Computed values

We ran HSE06+rVV10 on r²SCAN+rVV10 geometries on one Cr atom on free-standing pristine monolayer 1H-WSe2, at 4% biaxial tension (remark: the same calculation in r2SCAN+rVV10 missed its lab check; the top is a crossing of two electronic states) and found that its penetration transition-state energy vs. free atom is 0.10 eV.
We ran rev-vdW-DF2 on r²SCAN+rVV10 geometries on a single F atom on suspended graphene containing a 21.8° pentagon-heptagon tilt grain boundary (remark: r2SCAN+rVV10 missed the one such barrier measured; bonds of the sheet break open; partly strain, at r2SCAN+rVV10's lattice constant) and found that its energy of the membrane-crossing transition state relative to the separated atom and sheet is 2.68 eV, its energy at the through-sheet transition state with respect to half a F2 molecule is 3.86 eV and its transition-state energy for passing through, relative to an adatom on the pristine sheet is 4.57 eV.
We ran RPBE-D3(0) on r²SCAN+rVV10 geometries on one Se atom on free-standing monolayer h-BN with a four-atom hole (one N and its three neighbours) whose 6 rim atoms are replaced by O (remark: r2SCAN+rVV10 missed the one such barrier measured; partly strain, at r2SCAN+rVV10's lattice constant) and found that its energy of the membrane-crossing transition state relative to the separated atom and sheet is 1.48 eV and its transition-state energy for passing through, relative to an adatom on the pristine sheet is 1.89 eV.
We ran rev-vdW-DF2 on r²SCAN+rVV10 geometries on one B atom on free-standing monolayer h-BN with a four-atom hole (one B and its three neighbours) (remark: r2SCAN+rVV10 missed the one such barrier measured; bonds of the sheet break open; changing places with one of the sheet's atoms may be far easier; partly strain, at r2SCAN+rVV10's lattice constant) and found that its energy of the membrane-crossing transition state relative to the separated atom and sheet is -3.33 eV and its transition-state energy for passing through, relative to an adatom on the pristine sheet is -2.67 eV.
We ran HSE06-D3(BJ) on r²SCAN+rVV10 geometries on one Si atom on free-standing monolayer 1H-MoS2 with two S vacancies, one in each face and as close as they can be (remark: r2SCAN+rVV10 missed the one such barrier measured; bonds of the sheet break open; partly strain, at r2SCAN+rVV10's lattice constant) and found that its energy of the membrane-crossing transition state relative to the separated atom and sheet is -2.54 eV.
We ran RPBE on r²SCAN+rVV10 geometries on one Nb atom on free-standing monolayer 1H-WS2 with O in place of one S of the upper face (remark: the same calculation in r2SCAN+rVV10 missed its lab check) and found that its penetration transition-state energy vs. free atom is 1.28 eV and its energy relative to an adatom on the pristine sheet at the transition state for passing through is 2.87 eV.
We ran rev-vdW-DF2 on r²SCAN+rVV10 geometries on single Ta atom on suspended pristine single-layer 1H-MoS2, 6% biaxial tension applied (remark: the same calculation in r2SCAN+rVV10 missed its lab check; the top is a crossing of two electronic states) and found that its penetration transition-state energy vs. free atom is -4.83 eV.
When Nb single atom + V_Se(top) in free-standing 1H-MoSe2 monolayer is calculated with HSE06+rVV10 on r²SCAN+rVV10 geometries (remark: the same calculation in r2SCAN+rVV10 missed its lab check; the highest hop lies on one face, not in the crossing), the penetration transition-state energy vs. free atom is -2.08 eV and the energy relative to an adatom on the pristine sheet at the transition state for passing through is 0.19 eV.
When one Zr atom on free-standing monolayer 1H-MoTe2 with two Te vacancies, one in each face and as close as they can be is calculated with RPBE on r²SCAN+rVV10 geometries (remark: the same calculation in r2SCAN+rVV10 missed its lab check), the penetration transition-state energy vs. free atom is -4.50 eV and the energy relative to an adatom on the pristine sheet at the transition state for passing through is -2.73 eV.
When one O atom on free-standing monolayer 1H-WSe2 with two Se vacancies, one in each face and as close as they can be is calculated with HSE06-D3(BJ) on r²SCAN+rVV10 geometries (remark: r2SCAN+rVV10 missed the one such barrier measured; bonds of the sheet break open; partly strain, at r2SCAN+rVV10's lattice constant), the energy of the membrane-crossing transition state relative to the separated atom and sheet is -5.36 eV, the energy at the through-sheet transition state with respect to half an O2 molecule is -2.68 eV and the transition-state energy for passing through, relative to an adatom on the pristine sheet is -3.19 eV.
We ran HSE06+rVV10 on r²SCAN+rVV10 geometries on a lone Zr atom on a free-standing graphene sheet with a 555777-type double vacancy (remark: the same calculation in r2SCAN+rVV10 missed its lab check) and found that its penetration transition-state energy vs. free atom is -0.22 eV and its energy relative to an adatom on the pristine sheet at the transition state for passing through is 1.79 eV.
When single Hf atom on freestanding 1H-NbS2 monolayer with an S divacancy formed by removing the top and bottom S atoms of one column is calculated with RPBE on rev-vdW-DF2 geometries (remark: the same calculation in r2SCAN+rVV10 missed its lab check), the penetration transition-state energy vs. free atom is -4.94 eV and the energy relative to an adatom on the pristine sheet at the transition state for passing through is 1.94 eV.
When one O atom on free-standing graphene with a six-atom hole (one ring) whose 6 rim atoms each carry one F is calculated with r²SCAN+rVV10 (remark: r2SCAN+rVV10 missed the one such barrier measured), the energy of the membrane-crossing transition state relative to the separated atom and sheet is -1.53 eV, the energy at the through-sheet transition state with respect to half an O2 molecule is 1.28 eV and the transition-state energy for passing through, relative to an adatom on the pristine sheet is 0.27 eV.
When one O atom on free-standing monolayer 1H-MoS2 with two S vacancies, one in each face and as close as they can be is calculated with HSE06-D3(BJ) on r²SCAN+rVV10 geometries (remark: r2SCAN+rVV10 missed the one such barrier measured; bonds of the sheet break open; partly strain, at r2SCAN+rVV10's lattice constant), the energy of the membrane-crossing transition state relative to the separated atom and sheet is -5.90 eV, the energy at the through-sheet transition state with respect to half an O2 molecule is -3.22 eV and the transition-state energy for passing through, relative to an adatom on the pristine sheet is -2.69 eV.